Simulation summary

| crystal | space group | case | method | remark | result |
|---|---|---|---|---|---|
| InZnGeAs3 | Cm | bismuth-on-zinc substitution, 1 in 6 | DFT-PBEsol | - | substitution energy 1.9 eV |
| PdRh5Y6 | Cmmm | (010) slab, 14.4 Å film | DFT-PBEsol | - | work function 3.5 eV |
| PdCoLaSb2 | P4/nmm | (110) slab, 6.8 Å film | vdW-DF2 | - | work function 3.9 eV |
| PdNb4Ta5 | P4/mmm | - | SevenNet-0 (machine-learned potential) | - | formation energy -0.1 eV per atom |
| Ge2Sb4STe7 | Cm | neutral vacant antimony site (site 2 of 4), 42-atom cell | rVV10 | - | theoretical gap between filled and empty levels 0.000 eV |
| NbW2TiO8 | Imm2 | (010) slab, 3.4 Å film | DFT-PBEsol | - | surface energy 1.2 J/m² |
| Al4Ga2P5As | Cm | lead-on-aluminum substitution (site 3 of 4), 1 in 12 | DFT-r2SCAN | - | theoretical widest gap near the Fermi level 1.186 eV; theoretical gap between filled and empty levels 0.000 eV |
| Co3Ru5 | P3m1 | molybdenum-on-ruthenium substitution (site 4 of 5), 20% Mo | DFT-r2SCAN | - | density of states within about 0.4 eV of the Fermi level 0.980 states/eV per atom; spin polarisation near the Fermi level -14.53 %; net spin moment of the cell 4.587 μB; largest spin moment on one atom 1.921 μB |
| BiBa2As5 | Cm | - | MACE-MPA-0 (machine-learned potential) | - | shear modulus (Hill average) 15.84 GPa; Young's modulus (Hill average) 40.79 GPa; highest zone-centre vibration of the computed cell 195.3 cm⁻¹; energy of mixing from BaAs3 and BaBi3 in the C2/m structure 3.765 meV/atom; Poisson's ratio (Hill average) 0.287; longitudinal speed of sound in a polycrystal 2.984 km/s |
| CaLaCo4 | F-43m | neutral La vacancy, 24-atom cell, from the pure elements | r²SCAN+rVV10 | - | formation energy 1.2 eV |
| K2NiF4-type dicalcium silicate | I4/mmm | palladium-on-calcium substitution, 10% Pd | DFT-r2SCAN | - | net spin moment of the cell 1.999 μB; largest spin moment on one atom 1.324 μB |
| Zn3AgTi12 | P4/mmm | copper-on-zinc substitution (site 2 of 2), 1 in 6 | DFT-HSE06 | - | substitution energy 0.7 eV |
| NbCuSn | Pnma | (010) surface, 5.8 Å film | DFT-PBEsol | - | density of states within about 0.2 eV of the Fermi level 0.712 states/eV per atom |
| Sn3FeLa | I4mm | nickel-on-iron substitution, 1 in 5 | DFT-HSE06 | - | density of states within about 0.4 eV of the Fermi level 0.347 states/eV per atom |
| CuRhSe4 | P2/m | - | DFT-PBEsol | - | lowest optical phonon at the zone centre (negative if imaginary) 75.53 cm⁻¹ |
| AlPt4Sc2Si3 | P-4m2 | - | optB88-vdW | - | density of states within about 0.4 eV of the Fermi level 0.533 states/eV per atom |
| Mo13Ta3 | Amm2 | niobium-on-tantalum substitution (site 1 of 2), 1 in 6 | MACE-MPA-0 (machine-learned potential) | - | substitution energy 0.2 eV |
| Zn2CdCuO4 | P3m1 | - | DFT-r2SCAN | - | lattice constant a 3.266 Å; lattice constant c 11.07 Å |
| CuPd6Nb | P4/mmm | - | optB88-vdW | - | density of states within about 0.4 eV of the Fermi level 0.751 states/eV per atom |
| GeAs2Te4 | R-3m | sheet, 2 layers | HISS | - | theoretical smallest direct gap 0.814 eV; hole mass (harmonic mean over directions) 0.218 m_e |
| double perovskite ReCa3O6 | - | tantalum-on-rhenium substitution, 1 in 4 | r²SCAN+D3(BJ) | - | density of states within about 0.4 eV of the Fermi level 0.239 states/eV per atom; spin polarisation near the Fermi level 72.57 %; net spin moment of the cell 2 μB; largest spin moment on one atom 0.394 μB |
| SnHgCu2S2Se2 | C2 | phosphorus-on-sulfur substitution, 1 in 8 | DFT-HSE06 | - | theoretical widest gap near the Fermi level 0.361 eV; theoretical gap between filled and empty levels 0.000 eV |
| Zn5Cd5S8Se2 | Cm | neutral vacant selenium site (site 2 of 2), 40-atom cell, from the pure elements | DFT-HSE06 | doubtful: it includes the strain energy of another functional's geometry | formation energy 3.1 eV |
| CdZn3Se2Te2 | P3m1 | (11-20) surface, 10.5 Å film | DFT-HSE06 | - | ionization energy 5.8 eV |
| SnTaSe4 | C2/m | atomically thin sheet, 1 layer | DFT (LDA) | - | density of states within about 0.2 eV of the Fermi level 0.443 states/eV per atom |
| Ga2ZnMgBa | I-4m2 | aluminum-on-gallium substitution, 10% Al | DFT-r2SCAN | - | density of states within about 0.4 eV of the Fermi level 0.452 states/eV per atom |
| NiCo2Rh | I4/mmm | (100) slab, 7.1 Å film | SevenNet-l3i5 (machine-learned potential) | - | surface energy 2.6 J/m² |
| Ga2In4SbP5 | C2/m | - | DFT (LDA) | doubtful: it includes the strain energy of another functional's geometry | formation energy 0.0 eV per atom |
| NiScLaS3 | P21/m | - | DFT-PBEsol | - | volume 19 Å³ per atom |
| AuAg5 | P-62m | (10-10) surface, 8.6 Å film | DFT-r2SCAN | - | density of states within about 0.2 eV of the Fermi level 0.342 states/eV per atom |
| Ca4Co4B3C | I4mm | - | DFT-r2SCAN | - | density 3.655 g/cm³; mean distance to the nearest neighbour 2.258 Å; lattice constant a 4.959 Å; lattice constant c 16.28 Å; mean distance from C to its 4 nearest neighbours 1.916 Å; mean distance from B to its 4 nearest neighbours 1.976 Å |
| CrVO4-type aluminum phosphate | - | germanium-on-phosphorus substitution, 1 in 8 | DFT-r2SCAN | - | net spin moment of the cell 1 μB; largest spin moment on one atom 0.292 μB |